Simulation summary

Co2AgS4 [I41/amd], Bi substituting for Ag, 1 in 4; HISS; density of states within about 0.4 eV of the Fermi level 0.166 states/eV per atom
MgLa2Si2 [P4/mbm, tetragonal], Ca incorporated on the La sublattice (Ca_{La}), 1 in every 12 substituted; HSE12; density of states within about 0.4 eV of the Fermi level 0.277 states/eV per atom